{"compound": "platinum monosilicide (PtSi)", "space_group": "Pnma", "system": "(201) surface, outer planes as cut: Pt/Si/Pt/Si at depths of 0.0/0.1/0.3/0.6 Å, axes: 5.7 × 3.6 × 6.0 Å", "method": "RPBE//rev-vdW-DF2", "remark": "not checked against measurements", "WF [eV]": 4.94, "experiment": "PtSi (Pnma): work function = 5.4 eV (approximate mid-value of reported values)"}
{"compound": "bare W(110)", "system": "reaction HfCp2Cl2 → C10H9Cl2Hf* + H* (by C-H scission; HfCp2Cl2 = dichlorobis(cyclopentadienyl)hafnium) at a full inhibitor layer of acetylacetone (enol) (bound by Hacac → C5H7O2* + ½ H2; 2.7 per nm²), 1.48 nm² cell", "method": "optB88-vdW//r²SCAN+rVV10", "remark": "not checked against measurements", "transition-state energy relative to the separated reactants [eV]": 2.37, "reaction barrier from the adsorbed state [eV]": 3.02, "change in transition-state energy due to the inhibitor (inhibited − uninhibited, most favorable site on each) [eV]": 3.91, "adsorbed-product state energy with respect to the isolated reactants [eV]": 1.63}
{"compound": "SiMe3(NHSiMe3) adsorbed on hydroxylated wurtzite ZnO(10-10), with 3.0 terminal OH, 3.0 bridging OH and 3.0 H2O per nm²", "system": "not dissociated, surface concentration 0.75E14 cm-2", "method": "HSE06-D3//r²SCAN+rVV10", "remark": "not checked against measurements", "adsorption energy, defined as E(adsorbate/surface) − E(surface) − E(free adsorbate) [eV]": -1.01}
{"compound": "gaseous GaF3(OMe2)", "system": "name: (dimethyl ether)trifluorogallium", "method": "PBE0-D3(BJ)//ωB97X-D3(BJ)", "remark": "not checked against measurements", "ionisation energy (vertical) [eV]": 11.98, "AIE (cation is a loosely bound fragment complex) [eV]": 10.45, "AEA to a weakly bound anionic complex of fragments [eV]": 0.92, "negative-ion vertical detachment energy (ion made up of loosely held fragments) [eV]": 3.53}
{"compound": "a-InGaZnO₄ at a low density of 5.24 g/cm³", "system": "O atom (bonded to 2 In, 1 Ga and 1 Zn; 2.96 Å from the defect) at an O vacancy holding one H (charge -1; as H on metal; the missing O was bonded to 2 Ga and 1 Zn; nearest metals Zn at 1.5 Å, Ga at 1.7 Å, Ga at 2.1 Å, In at 3.3 Å and In at 3.8 Å)", "method": "DFT-r2SCAN", "remark": "not checked against measurements; a learned potential made the glass; metals trap two of the electrons, and in HSE06 such forms are almost never as stable as charge +1; without the cell's charged background, about 0.2 eV higher per unit of positive charge; with the core hole its sign may differ", "initial-state contribution to the O 1s binding energy shift from the average over O atoms in the defect-free film [eV]": 0.26, "O 1s binding energy shift in the initial-state approximation, relative to the same atom without the defect [eV]": -0.33}
{"compound": "Al in place of Hf at the 180° domain wall on (100) in polar orthorhombic (Pca21) HfO2", "system": "with the tetragonal pattern reversed and the polar layers in register, charge -1, defect at (0, 0, 0) of the non-polar parent's cell, one defect per 51 Å² of wall, wall moving with oxygen crossing the cation plane", "method": "r²SCAN on r²SCAN+rVV10 geometries", "remark": "not checked against measurements; the wall slides freely from some places; uncorrected for its images' field, which can attract the wall", "overall energy barrier for the domain wall to pass the defect, easier direction [eV]": 0.366, "highest overall energy barrier for domain-wall motion past the defect in the harder direction [eV]": 0.523}
{"compound": "the reaction SiH3I* → SiH2I* + H* on Ru/Si-terminated CsCl-type RuSi(110)", "method": "harmonic transition-state theory on RPBE//rev-vdW-DF2", "remark": "a pose with a barely broken bond is lower; it probably has a faster way to split", "log10 k_fwd (s⁻¹) at 200 °C": 10.1, "log10 k_fwd (s⁻¹) at 300 °C": 10.7, "log10 k_fwd (s⁻¹) at 400 °C": 11.1}
{"compound": "wurtzite-type AlN with beryllium substituted on 12.5% and silicon on 12.5% of the cation sites", "system": "unstressed single-domain crystal, disorder represented by a single Al₃₆Be₆Si₆N₄₈ quasirandom cell", "method": "DFT-HSE06", "remark": "the same calculation in r2SCAN+rVV10 missed its lab check", "piezoelectric strain coefficient d33 [pm/V]": 4.5, "piezoelectric strain coefficient d31 [pm/V]": -1.8, "piezoelectric strain coefficient d15 [pm/V]": -2.1, "film piezoelectric modulus d33,f under substrate clamping, along c [pm/V]": 3.43}
{"compound": "vanadium disilicide (VSi₂)", "space_group": "P6₂22", "system": "free-standing (101̄0) slab, 0.35 nm thick,, 5-layer slab, Si-terminated on both sides, outermost Si–Si interlayer spacing 0.64 Å before relaxation, transport along [0001] at 300 K", "method": "RPBE on rescaled r²SCAN geometries", "remark": "not checked against measurements; functionals differ widely on its moments", "Sharvin conductance per width GSh/W at a Fermi-level offset of -0.2 eV [G₀/nm]": 2.98, "Sharvin conductance per width GSh/W at a Fermi-level offset of -0.1 eV [G₀/nm]": 3.02, "Sharvin conductance per width GSh/W at a Fermi-level offset of +0.1 eV [G₀/nm]": 2.60, "Sharvin conductance per width GSh/W at a Fermi-level offset of +0.2 eV [G₀/nm]": 2.88}
{"compound": "borophosphosilicate glass (BPSG) with 3 B and 2 P atoms per 14 Si atoms (Si₂₈B₆P₄O₇₅ cell)", "system": "reaction P=O + NH3 → P(NH2)-OH of one molecule with one P=O bond, for one 1.45 Å bond taken as typical, with the attacked P fourfold coordinated by O at 1.45, 1.57, 1.57 and 1.60 Å and the doubly bonded O 1-fold coordinated by P", "method": "transition-state theory on r²SCAN+rVV10", "remark": "not checked against measurements; the glass is a bond-switching model; other bonds change too; no tunnelling or back reaction", "log10 of the reaction rate per bond in s⁻¹ at 400 °C, in equilibrium with the gas at 1 bar": -6.2, "log10 of the reaction rate per bond in s⁻¹ at 900 °C, in equilibrium with the gas at 1 bar": -1.4}
{"compound": "Mo2Ni6P3", "space_group": "Pmmn", "system": "r2SCAN structure, axes a < c < b", "method": "LAK + Boltzmann transport with a constant mean free path", "remark": "the same calculation in r2SCAN missed its lab check", "apparent Hall density at T = 295 K based on the magnitude of the average RH [×10²² cm⁻³]": 1.04, "Hall mobility per nm of mean free path at 295 K [cm²/Vs]": 2.70}
{"compound": "Si₄₀O₇₀ model of amorphous SiOₓ with x = 1.75", "system": "one H2O molecule, at one cell's limiting aperture, a ring window of 7 Si and 5 O atoms, centered 1.97 Å from the closest atom of the undeformed glass, nearest contact H–O 2.16 Å", "method": "r²SCAN on r²SCAN+rVV10 geometries", "remark": "not checked against measurements; the glass is a bond-switching model", "percolation barrier for permeation through the glass, measured from the free gas [eV]": 0.72, "activation energy for diffusion, from the most stable site to the top of the easiest path through the glass [eV]": 1.22}
{"compound": "the aqueous cleavage of the Si-Cl bond of SiCl2(OH)-Cl by acid hydrolysis with H3O⁺", "system": "3 further explicit waters, etchant at 1 mol/L, associative path", "method": "ωB97M-V/SMD//B3LYP-D4", "remark": "this method missed its lab check; the change with temperature is unreliable; probably too high, as the hydronium must stay beside the bond", "Gibbs free energy of activation ΔG‡ at 80 °C for the greatest climb from the reactants or any previously reached minimum [kJ mol⁻¹]": 82.8, "per-bond log10 TST rate (rate in s⁻¹) for 1 M etchant at T = 80 °C": 0.6, "Gibbs free energy of activation ΔG‡ at 160 °C for the greatest climb from the reactants or any previously reached minimum [kJ mol⁻¹]": 99.4, "per-bond log10 TST rate (rate in s⁻¹) for 1 M etchant at T = 160 °C": 1.0}
{"compound": "tetragonal zirconium trialuminide", "system": "tetragonal D0₂₃ phase, Pearson symbol tI16", "method": "DFT-r2SCAN", "remark": "not checked against measurements", "Sharvin conductance per unit area through the (001) plane [×10¹⁵ S/m²]": 0.292, "Sharvin conductance per unit area through the (100) plane [×10¹⁵ S/m²]": 0.432, "Sharvin conductance per unit area through the (110) plane [×10¹⁵ S/m²]": 0.430, "Sharvin conductance per unit area through the (101) plane [×10¹⁵ S/m²]": 0.429, "Sharvin conductance per unit area through the (111) plane [×10¹⁵ S/m²]": 0.426, "mean ballistic G/A, averaged over all planes [×10¹⁵ S/m²]": 0.390}
{"compound": "one He atom on free-standing graphene with a 21.8° tilt boundary of pentagons and heptagons", "method": "transition-state theory on RPBE-D3(0) on r²SCAN+rVV10 geometries", "remark": "not checked against measurements; rough, by a factor of ten or more; no tunnelling", "common logarithm of the passage rate in s⁻¹ through one opening from gas at 1 bar and 25 °C": -92.7, "common logarithm of the passage rate in s⁻¹ through one opening from gas at 1 bar and 400 °C": -37.5}
{"compound": "otherwise H-terminated Si(001)-(2×1)", "system": "reaction SnCl4(g) → SnCl3* + Cl* (dissociative adsorption; SnCl3 goes to the Ge atom and Cl to the Si atom) at neighbouring atoms of two dimers in one row (bare Si and bare Ge), slab model with a 2.36 nm² lateral cell", "method": "r²SCAN+rVV10", "remark": "this method missed its lab check on barriers; no saddle was found; the barrier from the intact adsorbed state is unknown", "ΔE‡ (from the start of the path) [eV]": 0.00}
{"compound": "PH₃(ads) → PH₂(ads) + H(ads) on NiSi(111) with mixed Ni/Si termination", "method": "rev-vdW-DF2", "remark": "not checked against measurements", "reaction energy with each species adsorbed separately [eV]": -0.86}
{"compound": "Y2Pd2In", "space_group": "P4/mbm", "system": "r2SCAN structure", "method": "DFT-PBEsol", "Sharvin conductance per unit area through the (001) plane [×10¹⁵ S/m²]": 0.432, "Sharvin conductance per unit area through the (100) plane [×10¹⁵ S/m²]": 0.371, "Sharvin conductance per unit area through the (110) plane [×10¹⁵ S/m²]": 0.375, "Sharvin conductance per unit area through the (101) plane [×10¹⁵ S/m²]": 0.454, "Sharvin conductance per unit area through the (111) plane [×10¹⁵ S/m²]": 0.461}
{"compound": "isolated Cl⁰–Te⁰ atom pair", "system": "lowest state found, positive when the dipole vector (− to +) points toward Te", "method": "scalar-relativistic r²SCAN", "dipole moment at a separation of 1.2 Å [D]": -2.48, "dipole moment at a separation of 1.3 Å [D]": -2.50, "dipole moment at a separation of 1.4 Å [D]": -2.34, "dipole moment at a separation of 1.5 Å [D]": -2.05, "dipole moment at a separation of 1.6 Å [D]": -1.71, "dipole moment at a separation of 1.8 Å [D]": -0.91}
{"compound": "amorphous Si3N4 with 4.3 NH2 and 4.3 NH per nm²", "system": "reaction NH2* + aniline → NHPh* + NH3, 1.16 nm² cell, gas at 10 Pa", "method": "transition-state theory on ωB97M-V//r²SCAN+rVV10", "remark": "r2SCAN+rVV10 missed its lab check on sticking probabilities; its edge-sharing tetrahedra may be unusually reactive; one patch of a glass that a learned potential made; the adsorbed and transition states count from slightly different forms of the surface; the slab has a lower form; with estimated vibrations", "lg(r_net / s⁻¹) per site, competing pathways excluded, T = 150 °C": -14.3, "lg(r_net / s⁻¹) per site, competing pathways excluded, T = 250 °C": -11.8, "lg(r_net / s⁻¹) per site, competing pathways excluded, T = 350 °C": -10.1, "lg(r_net / s⁻¹) per site, competing pathways excluded, T = 450 °C": -8.9}
{"compound": "a-TiO₂ (4.1 OH/nm²)", "system": "H2 adsorbed on a full inhibitor layer of acetylacetone (enol) (bound by Hacac + OH* → C5H7O2* + H2O; 2.0 per nm²), 1.46 nm² of surface per supercell", "method": "transition-state theory on HSE06-D3(BJ)//r²SCAN+rVV10", "remark": "r2SCAN+rVV10 missed its lab check on layers' densities and losses; one patch of a glass that a learned potential made", "activation energy for molecular desorption from the Arrhenius equation at 250 °C [eV]": 0.06, "log10 k_des (k_des in s⁻¹) for desorption of the intact molecule at 150 °C": 12.6, "log10 k_des (k_des in s⁻¹) for desorption of the intact molecule at 250 °C": 12.8, "log10 k_des (k_des in s⁻¹) for desorption of the intact molecule at 350 °C": 12.8, "log10 k_des (k_des in s⁻¹) for desorption of the intact molecule at 450 °C": 12.9}
{"compound": "an extra Mo atom in amorphous SiOₓ with x = 1.5", "system": "charge 0, mean over cells", "method": "PBEsol on r²SCAN geometries", "remark": "not checked against measurements; the glass is a bond-switching model; an electronic state is unsure", "barrier to diffuse 10 Å from its lowest-energy site [eV]": 4.43}
{"compound": "the aqueous cleavage of the Si-O bond of Si(CH3)(OH)2-OSiH3 (a cluster model of a low-k organosilicate) by water (helped by H3PO4)", "system": "3 further explicit waters, etchant at 1 mol/L, associative path", "method": "ωB97M-V/C-PCM//B3LYP-D4", "remark": "this method missed its lab check", "Gibbs free energy of activation ΔG‡ at 25 °C for the greatest climb from the reactants or any previously reached minimum [kJ mol⁻¹]": 101.0, "per-bond log10 TST rate (rate in s⁻¹) for 1 M etchant at T = 25 °C": -4.9}
{"compound": "Mo(NH)Br₃ adsorbed on the Mo/N-terminated (001) surface of β-Mo₂N", "method": "rev-vdW-DF2", "remark": "the program warned about an electronic state", "nearest-neighbor distance from adsorbate Mo to surface Mo [Å]": 2.83, "nearest surface Mo distance from adsorbate Br [Å]": 2.63, "nearest surface Mo distance from adsorbate N [Å]": 2.01, "length of the longest Mo-Br bond within the adsorbed species [Å]": 2.65, "d(Mo–N) in the adsorbate [Å]": 1.87, "d(N–H) in the adsorbate [Å]": 1.03}